Calculations on BiBaSbSe2 [Pm] with r2SCAN yield a formation energy of -1.1 eV per atom.
Calculations on Tc6Ba5O18 [P-6m2] with r2SCAN yield a formation energy of -2.3 eV per atom.